At the ωB97M-V/SMD//B3LYP-D4 level, the 2nd intermediate of F⁻ cleaving the Si–N bond of Si(NH2)2(OH)–NHSiH3 (cluster model, silicon nitride) in aqueous solution (2 further explicit waters, etchant at 1 mol/L, associative path; at this point: adduct) shows a Si-N Wiberg bond order (bond to the leaving group) of 0.33, an intrinsic atomic orbital charge on the central Si of 1.81 e, an intrinsic atomic orbital charge on the leaving N of -0.97 e and a Si-F Wiberg bond order (new bond) of 0.49.

At the ωB97M-V/SMD//B3LYP-D4 level, the second intermediate of Si–N bond scission in SiF3–N(CH3)SiH3 (SiCN cluster model) by aqueous HF together with H3O⁺ (3 further explicit waters, etchant at 1 mol/L, its parts already together, associative path; at this point: adduct) shows a Si-N Wiberg bond order (bond to the leaving group) of 0.47, an intrinsic atomic orbital charge on the central Si of 2.05 e and an intrinsic atomic orbital charge on the leaving N of -0.80 e.

At the ωB97M-V/SMD//B3LYP-D4 level, the third intermediate in the aqueous cleavage of the Si-N bond of Si(NH2)2(OH)-NH2 (a cluster model of silicon nitride) by F⁻ (3 further explicit waters, etchant at 1 mol/L, associative path; at this point: adduct) shows a Si-N Wiberg bond order (bond to the leaving group) of 0.73, an intrinsic atomic orbital charge on the central Si of 1.80 e, an intrinsic atomic orbital charge on the leaving N of -1.02 e and a Si-F Wiberg bond order (new bond) of 0.48.

According to ωB97M-V/SMD//B3LYP-D4, the third intermediate in the aqueous cleavage of the Si-N bond of SiF3-NHBH2 (a cluster model of SiBN) by acid hydrolysis with H3O⁺ (3 further explicit waters, etchant at 1 mol/L, associative path; at this point: adduct) has a Si-N Wiberg bond order (bond to the leaving group) of 0.45, an intrinsic atomic orbital charge on the central Si of 1.99 e and an intrinsic atomic orbital charge on the leaving N of -0.83 e.